Q: What does ωB97M-V//ωB97X-D3(BJ) give for Ti(CH$_{3}$)Cl$_{3}$ + Si$_{2}$Cl$_{6}$ → Ti(SiCl$_{3}$)(CH$_{3}$)Cl$_{2}$ + SiCl$_{4}$ (silylation, gas phase) (remark: not checked against measurements)?
A: The enthalpy change of the reaction at 298 K is 76.4 kJ mol⁻¹, the Gibbs free energy change for the reaction at 100 °C and 1 bar is 72.5 kJ mol⁻¹, the Gibbs free energy change for the reaction at 200 °C and 1 bar is 72.0 kJ mol⁻¹, the Gibbs free energy change for the reaction at 300 °C and 1 bar is 71.5 kJ mol⁻¹ and the Gibbs free energy change for the reaction at 400 °C and 1 bar is 71.2 kJ mol⁻¹.

Q: What does rev-vdW-DF2 give for the reaction MoCp(NO)* → Mo(Cp)* + NO* on Mo(111) (remark: this method missed its lab check; only an estimate, as no saddle converged)?
A: The intrinsic activation energy of the surface step, from the adsorbed reactant is 0.23 eV.

Task: estimate the rev-vdW-DF2 result for the reaction Si3H8* + Br* → SiH3SiH2SiH2* + HBr* on Si-terminated HfSi(210) (axes b < c < a) (remark: this method missed its lab check; an adsorbate has partly split; close to its periodic image, so may depend on the cell's size; a much lower path may exist; the path's real top is probably higher; only an estimate, as no saddle converged).
Answer: activation energy E$_{a}$ (reference: reactants adsorbed separately) 2.67 eV

Q: What does hybrid DFT (HSE06) give for a substitutional vanadium dopant in diamond (C) (charge 0, spin 1/2, about D2d symmetry, nucleus: C with 4 C at 1.51 to 1.56 Å, 2.56 Å from the atom with the most spin, mean of 4 alike)?
A: The ¹³C hyperfine A-tensor eigenvalue closest to zero is -0.02 MHz, the A(¹³C) principal value (second largest in magnitude) is -0.49 MHz, the largest-magnitude principal value of the ¹³C hyperfine tensor is 2.76 MHz and the core spin-polarisation contribution to the ¹³C Fermi contact term is -0.04 MHz.

Task: estimate the PBE0-D3(BJ)//ωB97X-D3(BJ) result for the gas-phase conversion of Sn(CH$_{3}$)$_{2}$I$_{2}$ to Sn(CH$_{3}$)I$_{3}$ via protonolysis by HI with release of CH$_{4}$.
Answer: enthalpy change of the reaction at 298 K -117.9 kJ mol⁻¹

Task: estimate the DFT (r2SCAN) result for the •Si≡C3 defect near the interface of SiO$_{2}$ on polar-face 4H-SiC in model 3 (0.6 Å into the 4H-SiC from interface 1, the Si face, (0001), of 4H-SiC against SiO2, total charge 0, reaction: Si• + HCl → Si-Cl + H) (remark: one path at one site in one model; the released atom ends up bonded, not free; not checked against measurements).
Answer: E$_{IS}$ − E(DB⁰) − E(HCl, gas) 0.12 eV, saddle-point energy relative to the neutral dangling bond and HCl at infinite separation 0.64 eV and FS energy referenced to the separated reactants, neutral dangling bond and gas-phase HCl -2.29 eV

Task: estimate the r²SCAN+rVV10 result for octafluorocyclobutane adsorbed on hydroxylated bixbyite In2O3(111), with 3.4 bridging OH per nm² (non-dissociative adsorption, θ = 0.56 nm⁻²).
Answer: shortest adsorbate-surface F(ads)···In(surf) contact (non-bonded) 3.26 angstrom and largest change in d(C–F) from the free to the adsorbed molecule 0.010 angstrom

Q: What does r²SCAN with HSE06 band edges give for the point defect Fe$_{\mathrm{i}}$ in alpha-quartz GeO$_{2}$ (P3$_{1}$21) (remark: a lower state may be missing; less sure for a partly filled d or f shell; the host's gap may be too narrow)?
A: The (2+/+) double donor level above the valence band is 3.99 eV, the (2+/+) double donor level below the conduction band is 1.49 eV, the (+/-) transition level above the valence band is 4.63 eV and the (+/-) transition level below the conduction band is 0.85 eV.